MACE-MPA-0 (machine-learned potential) predicts that rhombohedral Ba2BiSbO6 (remark: doubtful: the cell and its end members may not have kept one structure) has an energy of mixing from BaBiO3 and BaSbO3 in the R-3 structure of -122.4 meV/atom.